First-principles data

Calculations on HfSiC2 [P3m1] with GLLB-SC yield a conduction-band effective mass of 0.40 m0. With GGA-PBEsol, we obtain for a (001)-oriented surface of pyrite-type CdS2 [Pa-3] (film thickness 9.4 Å) an ionisation energy of 4.95 eV. With GGA-PBEsol, we obtain for the (010) surface of orthorhombic ZnGeN2 [Pna21] (9.7 Å film) a CBM depth below vacuum of 4.54 eV. With GGA-PBEsol, we obtain for rutile-type iridium dioxide a near-Fermi-level density of states (DOS, window half-width ≈ 0.4 eV) of 0.483 states/eV per atom.